{"formula": "interface of LaAlₓY₁₋ₓO₃ (x = 0.25) with PbHfO₃ on LaInO₃(001)", "xc": "a dielectric-dependent hybrid+SOC", "remark": "this method failed a lab check: barrier for electrons", "conduction-band offset (PbHfO₃ minus LaAl₀.₂₅Y₀.₇₅O₃) [eV]": -2.934}
{"formula": "Cd0.875Mg0.125Te/Hg0.625Zn0.125Mg0.25Te on CdTe(110)", "xc": "HSE06+SOC", "conduction-band offset (Hg₀.₆₂₅Zn₀.₁₂₅Mg₀.₂₅Te minus Cd₀.₈₇₅Mg₀.₁₂₅Te) [eV]": -0.647, "valence-band offset (Cd₀.₈₇₅Mg₀.₁₂₅Te minus Hg₀.₆₂₅Zn₀.₁₂₅Mg₀.₂₅Te) [eV]": -0.242, "calculated bandgap of Cd₀.₈₇₅Mg₀.₁₂₅Te [eV]": 1.447, "calculated bandgap of Hg₀.₆₂₅Zn₀.₁₂₅Mg₀.₂₅Te [eV]": 0.558}
{"formula": "interface of BaZrₓTi₁₋ₓO₃ (x = 0.5) with BaₓSr₁₋ₓZrO₃ (x = 0.5) on Ba₀.₅Sr₀.₅ZrO₃(001)", "xc": "a dielectric-dependent hybrid+SOC", "remark": "this method failed a lab check: barrier for electrons", "conduction-band offset (Ba₀.₅Sr₀.₅ZrO₃ minus BaZr₀.₅Ti₀.₅O₃) [eV]": 1.017}
{"formula": "interface of GaAs₁₋ₓSbₓ (x = 0.875) with AlₓGa₁₋ₓSb (x = 0.1875) on GaSb(001)", "xc": "HSE06+SOC", "conduction-band offset (Al₀.₁₈₇₅Ga₀.₈₁₂₅Sb minus GaAs₀.₁₂₅Sb₀.₈₇₅) [eV]": 0.288, "valence-band offset (GaAs₀.₁₂₅Sb₀.₈₇₅ minus Al₀.₁₈₇₅Ga₀.₈₁₂₅Sb) [eV]": 0.074, "calculated bandgap of GaAs₀.₁₂₅Sb₀.₈₇₅ [eV]": 0.438, "calculated bandgap of Al₀.₁₈₇₅Ga₀.₈₁₂₅Sb [eV]": 0.800}